DFT results

SiGe [R-3m, rhombohedral] was studied in DFT-LDA, where its calculated band gap equals 0.31 eV. In experiments on Si0.5Ge0.5 (alloy, amorphous), the optical gap is 1.45 eV (film, hydrogenated a-Si,Ge:H, about 50 at.% Ge, glow discharge, Tauc plot).
Within PET-OMat-S (machine-learned potential), ScAu5 intermetallic [P-62m, hexagonal] is found to have a bulk modulus of 120 GPa.
SnGeSi4 [Imm2, orthorhombic] (at 0.5 GPa) was studied in DFT (PBEsol) (remark: without LO-TO splitting), where its highest zone-center phonon frequency equals 462 cm⁻¹.
Mg4TaNbN6 [C2] was studied in r2SCAN meta-GGA, where its lattice constant a equals 5.353 Å, its lattice constant b equals 9.257 Å, its lattice constant c equals 5.349 Å, its density equals 6.055 g/cm³, its mean distance to the nearest neighbour equals 2.126 Å and its β of the conventional cell equals 109.7 °.
the tin germanide SnGe [Pmma, orthorhombic] (at 4 GPa) was studied in DFT (PBEsol), where its density of states within about 0.2 eV of the Fermi level equals 0.075 states/eV per atom.
Within DFT (PBEsol), SnNb2O6 [C2/c] (-4.5% biaxial strain in the (001) plane, other dimensions held) is found to have a lowest optical phonon at the zone centre (negative if imaginary) of 70.42 cm⁻¹, a mean electronic relative permittivity of 7.591 and a long-wavelength refractive index (mean over directions) of 2.755.
Within r2SCAN meta-GGA, the sodium magnesium mercury fluoride Na2MgHgF6 [R3, rhombohedral] (-0.5% uniaxial strain along [1-100]) is found to have a calculated band gap of 3.63 eV.
Within r2SCAN meta-GGA, Na2Ga2O2SSe [Pm] is found to have a hole mass (harmonic mean over directions) of 0.694 m_e.
Zr5Mo intermetallic [C2/m, monoclinic] (-1.2% biaxial strain in the (001) plane) was studied in HSE06 hybrid DFT, where its calculated band gap equals 0.00 eV.
PtCoO2 [R-3m] (+0.75% shear strain between [0001] and [11-20]) was studied in CHGNet 0.3.0 (machine-learned potential), where its energy relative to the unstrained cell equals 0.067 meV/atom and its shear stress equals 0.268 GPa.
In4TlI4Br [Immm, orthorhombic] was studied in HSE06 hybrid DFT, where its volume equals 42.5 Å³ per atom.
VPd2 intermetallic [Immm, orthorhombic] (-2.4% uniaxial strain along [001], other dimensions held) was studied in r2SCAN meta-GGA, where its lowest optical phonon at the zone centre (negative if imaginary) equals 143.7 cm⁻¹.